Calculated properties

Q: What does OFR2 give for the (101) surface of IrAuSn4 in P4/mmm (15.0 Å film)?
A: The work function Φ is 4.15 eV.